First-principles data

Formula; Space group; Theory; Remark; top zone-centre optical mode [cm-1]
rhombohedral InHgAsS; R3m, rhombohedral; GGA-PBEsol; without LO-TO splitting; 275
Mn4Pd3Ni; I4/mmm; GGA-PBEsol; without LO-TO splitting; 250
tetragonal Mo₄N₃; I4/mmm, tetragonal; SevenNet-0 (machine-learned potential); without LO-TO splitting; 547
orthorhombic Sn₂CuAg₂Co; Immm, orthorhombic; SevenNet-l3i5 (machine-learned potential); "not the ground state; without LO-TO splitting"; 207